formula	symmetry	functional	result
Cd1 Te5 Zn4	P3m1	phonons at Γ and the response to a field (r2SCAN)	ε$_s$ (AMSET input) 10.3; effective polar phonon energy 24 meV
Co1 Ga5 Nd1	P4/mmm	anisotropic Eliashberg theory in r2SCAN	T$_c$ (anisotropic Eliashberg, r2SCAN, any SOC correction included) 0.0 K
Au2 O10 Se3	Cmc2$_1$	HSE06, on the structure from r2SCAN+rVV10, of the electrons alone, at long wavelengths	n$_{HSE06}$ 1.991; Δn (HSE06) 0.416
C1 N1 Ta6 (0001)	P-31c	DFT (r2SCAN)	work function 4.68 eV
Ag1 Al1 Hg2 Te4	I-42m	HSEsol	calculated bandgap 0.94 eV
Zn2AlO2N	Cmc21	DFT (r2SCAN)	κ$_L$ along a at room temperature (BTE, r2SCAN) 23.56 W/mK; phonon thermal conductivity along b at room temperature from r²SCAN Boltzmann transport calculations 26.67 W/mK; κ$_L$ along c at room temperature (r2SCAN-BTE) 26.28 W/mK; phonon mean-free-path at a normalised accumulated thermal conductivity of 0.5 at room temperature (Peierls–Boltzmann equation, r²SCAN) 235.2 nm; direction-averaged phonon thermal conductivity of the isotopically pure crystal at room temperature from the Boltzmann transport equation with r2SCAN 26.82 W/mK; fractional four-phonon contribution to the inverse lifetime of heat-carrying phonons at room temperature from Boltzmann transport theory at the r2SCAN level 7.0 %
Cd1 Ge1 Te4 Tl2	I-42m	DFT (r2SCAN)	bulk modulus 23 GPa
Nb2 Te1	C2/m	r2SCAN, from the optical spectrum	ω$_p$,intra 2.25 eV